{"formula": "ordered Ba0.5Ca0.5Pt2", "sg": "F-43m", "xc": "r2SCAN meta-GGA", "main component Vzz of the EFG tensor at Pt [×10²¹ V/m²]": -27.2, "η of the EFG at Pt": 0.00}
{"formula": "Ba2Au", "sg": "C2/m", "xc": "r2SCAN+rVV10", "ħω_p [eV]": 1.69, "Fermi velocity vF (rms) [×10⁵ m/s]": 2.58, "ρ0 × λ [×10⁻¹⁶ Ω m²]": 48.9, "minimum plasma frequency [eV]": 1.38, "maximum Drude plasma frequency [eV]": 1.85, "ρ0λ along the best axis [×10⁻¹⁶ Ω m²]": 42.4}
{"formula": "Sc3IrGa3Ge2", "sg": "P-62m", "xc": "r2SCAN meta-GGA", "magnitude of the Ir quadrupole coupling constant [MHz]": 81.4, "highest NQR transition frequency for Ir [MHz]": 40.7}
{"formula": "Cu3TiO4", "sg": "C2/m", "xc": "r2SCAN+U", "electron effective mass [m0]": 8.00}
{"formula": "rhombohedral LaAlO3", "sg": "R-3c", "case": "F on O's site next to Hf on Al's site", "xc": "HSE06 hybrid DFT", "Eb for Fermi level at the conduction band minimum (positive means attraction) [eV]": -0.43, "Eb for neutral defects (positive means attraction) [eV]": -0.43}
{"formula": "YHgTc2O8", "sg": "P-3m1", "xc": "r2SCAN+rVV10", "main component Vzz of the EFG tensor at Hg [×10²¹ V/m²]": -1.75, "η of the EFG at Hg": 0.00, "magnitude of the Hg quadrupole coupling constant [MHz]": 16.3, "highest NQR transition frequency for Hg [MHz]": 8.17}
{"formula": "stannite Cu2ZnGeS4", "sg": "I-42m", "case": "substitutional Sb on the Ge site", "xc": "HSE06 hybrid DFT", "transition level ε(+/0) measured from the VBM [eV]": 0.80, "transition level ε(+/0) measured down from the CBM [eV]": 0.84, "transition level ε(0/-) measured from the VBM [eV]": 1.25, "transition level ε(0/-) measured down from the CBM [eV]": 0.39}
{"formula": "SrMnIrAs2", "sg": "I-4m2", "xc": "r2SCAN with spin–orbit coupling", "magneto-crystalline anisotropy energy density K_MCA [MJ/m³]": 5.68, "E_MCA [meV per magnetic atom]": 3.6}
{"formula": "BaAg2O2", "sg": "I4_1/amd", "case": "Ba-on-Ag antisite defect, equilibrated with the crystal's decomposition phases", "xc": "r2SCAN with HSE06 band edges", "midgap formation energy [eV]": 1.69}
{"formula": "CsScMo2O8", "sg": "P-3m1", "case": "O self-interstitial, in the growth limit that most favours this defect", "xc": "r2SCAN with HSE06 band edges", "formation energy at the VBM for charge state +2 [eV]": 0.22, "formation energy at the VBM for charge state +1 [eV]": 0.69}
{"formula": "molysite (FeCl3)", "sg": "R-3", "xc": "r2SCAN with spin–orbit coupling", "orbital magnetic moment of iron with spins along c [Bohr magnetons]": 0.029, "orbital magnetic moment of chlorine with spins along c [Bohr magnetons]": 0.005, "orbital magnetic moment of iron with spins along the a axis [Bohr magnetons]": 0.029, "orbital magnetic moment of chlorine with spins along the a axis [Bohr magnetons]": 0.005}
{"formula": "MgMoO4·H2O", "sg": "P-1", "case": "substitutional Li on the Mg site, in the growth limit that most favours this defect", "xc": "r2SCAN with HSE06 band edges", "formation energy at the VBM for charge state +1 [eV]": 0.35}
{"formula": "LiBaAuSe2", "sg": "Cmme", "xc": "r2SCAN+rVV10", "main component Vzz of the EFG tensor at Au [×10²¹ V/m²]": -42.4, "η of the EFG at Au": 0.75, "magnitude of the Au quadrupole coupling constant [MHz]": 561, "highest NQR transition frequency for Au [MHz]": 306}
{"formula": "Na2Au3TlAs2", "sg": "R-3m", "case": "Mössbauer signal from 197Au nuclei", "xc": "r2SCAN meta-GGA", "Au Mössbauer ΔEQ [mm/s]": -3.75, "main component Vzz of the EFG tensor at Au [×10²¹ V/m²]": -35.1, "η of the EFG at Au": 0.19}
{"formula": "Ni9CuAl2", "sg": "P4/mmm", "xc": "r2SCAN with spin–orbit coupling", "magneto-crystalline anisotropy energy density K_MCA [MJ/m³]": -0.16, "E_MCA [meV per magnetic atom]": -0.015}
{"formula": "K2ScSi4O10F", "sg": "I4/m", "case": "evaluated at temperature T = 300 K", "xc": "r2SCAN meta-GGA", "percent of heat-carrying phonon scattering due to four-phonon processes": 15, "100 × κC/(κP + κC)": 36}
{"formula": "CaBi2Te4", "sg": "R-3m", "case": "p-type carriers", "xc": "r2SCAN with spin–orbit coupling", "remark": "The undoped crystal's own electrons and holes change the coefficient by 10 μV/K or more up to 10¹⁸ per cm³ at 300 K, up to 10¹⁹ at 600 K and up to 10²⁰ at 900 K, and the second set's often at heavier doping and lower temperature too. Those values, of which some even have their sign reversed, hang on the gap, and on giving electrons and holes the same relaxation time. r2SCAN usually makes a gap too narrow. HSE06 gives these bands a gap of 0.16 eV", "Seebeck coefficient S at T = 600 K and doping concentration 1e+21 cm⁻³ [uV/K]": 52}
{"formula": "Co8Au", "sg": "I4/mmm", "xc": "r2SCAN with spin–orbit coupling", "magneto-crystalline anisotropy energy density K_MCA [MJ/m³]": 1.13, "E_MCA [meV per magnetic atom]": 0.092, "magnetocrystalline anisotropy field μ₀H_A [T]": 1.7, "magnetic hardness parameter κ": 0.71, "upper limit of the energy product [kJ/m³]": 552}
{"formula": "Hg2GeSe4", "sg": "I-4", "xc": "r2SCAN+rVV10 and r2SCAN", "hole effective mass including the polaron correction [m0]": 0.72}
{"formula": "PbVO2(SeO3)F", "sg": "Pbca", "case": "based on the r2SCAN crystal structure", "observed": "PbVO2(SeO3)F (orthorhombic): band gap = 2.69 eV", "xc": "G0W0@PBE", "computed band gap Eg [eV]": 4.71}
{"formula": "Y3IrPtIn3", "sg": "P-6", "xc": "r2SCAN meta-GGA", "main component Vzz of the EFG tensor at Pt [×10²¹ V/m²]": 30.7, "η of the EFG at Pt": 0.00}
{"formula": "Ba3IrO7", "sg": "P4/mbm", "xc": "r2SCAN meta-GGA", "main component Vzz of the EFG tensor at Ir [×10²¹ V/m²]": 20.3, "η of the EFG at Ir": 0.18, "magnitude of the Ir quadrupole coupling constant [MHz]": 400, "highest NQR transition frequency for Ir [MHz]": 201}
{"formula": "PbCl2-type ThS2", "xc": "GW (G0W0@r2SCAN)", "computed band gap Eg [eV]": 2.07}
{"formula": "DyHg3", "sg": "P63/mmc", "xc": "r2SCAN meta-GGA", "a* value": 4, "C* (CIELAB color)": 7}
{"formula": "Y2IrSi3", "sg": "P6_3/mmc", "case": "Mössbauer signal from 193Ir nuclei", "xc": "r2SCAN meta-GGA", "Ir Mössbauer ΔEQ [mm/s]": 5.06, "main component Vzz of the EFG tensor at Ir [×10²¹ V/m²]": 32.8, "η of the EFG at Ir": 0.00}
{"formula": "Nb4Co5Sb5", "sg": "I-4", "xc": "GW (G0W0@r2SCAN)", "computed band gap Eg [eV]": 1.24}
{"formula": "AgNb3O8", "sg": "Ibam", "case": "Nb-on-Ag antisite defect, equilibrated with the crystal's decomposition phases", "xc": "r2SCAN with HSE06 band edges", "remark": "further charges may be stable", "formation energy at the VBM for charge state +4 [eV]": -3.61, "formation energy at the VBM for charge state +3 [eV]": -1.25}
{"formula": "BaAl2Si2", "sg": "Cmcm", "case": "p-type carriers", "xc": "r2SCAN with spin–orbit coupling", "remark": "The undoped crystal's own electrons and holes change the coefficient by 10 μV/K or more up to 10²¹ per cm³ at 300 K, up to 10²¹ at 600 K and up to 10²¹ at 900 K, and the second set's often at heavier doping and lower temperature too. Those values, of which some even have their sign reversed, hang on the overlap, and on giving electrons and holes the same relaxation time. r2SCAN can close a real gap", "Seebeck coefficient S at T = 600 K and doping concentration 1e+20 cm⁻³ [uV/K]": -5, "Seebeck coefficient S at T = 600 K and doping concentration 1e+21 cm⁻³ [uV/K]": 9}
{"formula": "K3Ag3As2", "sg": "R-3m", "case": "substitutional Mn on the Ag site, in the growth limit that most favours this defect", "xc": "r2SCAN+rVV10 with HSE06 band edges", "formation energy at the VBM for charge state +1 [eV]": 0.26, "formation energy at the VBM for charge state 0 [eV]": 1.15}
{"formula": "Bi7Ta3O18", "sg": "P1", "case": "Pb on Bi's site, site 1a at 0.9 0.7 0.41, in the growth that favours it most", "xc": "r2SCAN with HSE06 band edges", "midgap formation energy [eV]": -0.01}
{"formula": "MoNiP2", "sg": "P63/mmc", "xc": "HSE06 with spin–orbit coupling", "Seebeck coefficient S (undoped, DOS scattering, 300 K) [uV/K]": 9}
{"formula": "Mn2TiSe4", "sg": "Cm", "xc": "r2SCAN meta-GGA", "root mean square displacement (RMSD) of Mn along the crystallographic a axis at 298 K [Å]": 0.113, "Mn rms displacement from equilibrium along b, ⟨u_b²⟩^(1/2), at 298 K [Å]": 0.109, "root-mean-square displacement of manganese along the c axis at 298 K [Å]": 0.119, "root mean square displacement (RMSD) of Ti along the crystallographic a axis at 298 K [Å]": 0.110, "Ti rms displacement from equilibrium along b, ⟨u_b²⟩^(1/2), at 298 K [Å]": 0.110, "root-mean-square displacement of titanium along the c axis at 298 K [Å]": 0.101}